Simulation summary

[DFT (r2SCAN)] CaKP (space group P6̄2m, no. 189): electron effective mass = 0.20 m_e
[r2SCAN-L] Cd₂MgSeTe₂ (space group Cm, no. 8): electron effective mass = 0.14 m_e
[r2SCAN+SOC] GeS₃SeZn₂ (space group Cm, no. 8): electron effective mass = 0.29 m_e
[optB86b-vdW] O₄PtSe (space group I4̄, no. 82): electron effective mass = 0.69 m_e